{"compound": "gaseous CoCp(NMe3)", "system": "name: (cyclopentadienyl)(trimethylamine)cobalt", "method": "B2GP-PLYP-D3(BJ)//ωB97X-D3(BJ)", "remark": "not checked against measurements; the ion is at best metastable", "anion vertical detachment energy (the anion is in loosely held pieces) [eV]": 0.92}
{"compound": "gaseous MoCl2(NCMe)2", "system": "name: bis(acetonitrile)dichloromolybdenum", "method": "B2GP-PLYP-D3(BJ)//ωB97X-D3(BJ)", "remark": "not checked against measurements", "anion vertical detachment energy (the anion is rearranged) [eV]": 2.88}
{"compound": "gaseous CoCp(C2Me2)(CO)", "system": "name: (2-butyne)(carbonyl)(cyclopentadienyl)cobalt", "method": "ωB97M-V//ωB97X-D3(BJ)", "remark": "not checked against measurements", "anion vertical detachment energy (the anion is rearranged) [eV]": 1.73}
{"compound": "gaseous Ni(CO)3(PMe3)", "system": "name: tricarbonyl(trimethylphosphine)nickel", "method": "r²SCAN-D4//ωB97X-D3(BJ)", "remark": "not checked against measurements; the ion is at best metastable", "anion vertical detachment energy (the anion is in loosely held pieces) [eV]": 1.64}
{"compound": "gaseous CoF(iPr-amd)", "system": "name: (N,N'-diisopropylacetamidinato)fluorocobalt", "method": "ωB97M-V//ωB97X-D3(BJ)", "remark": "not checked against measurements; an electronic state is unsure", "anion vertical detachment energy [eV]": 1.39}
{"compound": "gaseous MnCp(CO)2(PH3)", "system": "name: dicarbonyl(cyclopentadienyl)(phosphine)manganese", "method": "PBE0-D3(BJ)//ωB97X-D3(BJ)", "remark": "not checked against measurements", "anion vertical detachment energy (the anion is in loosely held pieces) [eV]": 1.72}
{"compound": "gaseous MnCp(CO)(PF3)", "system": "name: carbonyl(cyclopentadienyl)(trifluorophosphine)manganese", "method": "ωB97M-V//ωB97X-D3(BJ)", "remark": "not checked against measurements", "anion vertical detachment energy [eV]": 1.96}
{"compound": "gaseous MnCp(C2H4)(CO)2", "system": "name: dicarbonyl(cyclopentadienyl)(ethylene)manganese", "method": "B2GP-PLYP-D3(BJ)//ωB97X-D3(BJ)", "remark": "not checked against measurements; spin-contaminated; an electronic state is unsure", "anion vertical detachment energy (the anion is in loosely held pieces) [eV]": 1.71}